First-principles data

* MgCd3Zn4O8 (space group R-3m): SevenNet-l3i5 (machine-learned potential) formation energy -1.31 eV per atom
* SiGeO4 (space group P63mc): DFT (PBE) formation energy -2.12 eV per atom
* YPt5 (space group P6/mmm): PET-OMat-S (machine-learned potential) formation energy -0.70 eV per atom
* Mg6SiSnGe (space group Imm2): DFT (PBE) formation energy -0.19 eV per atom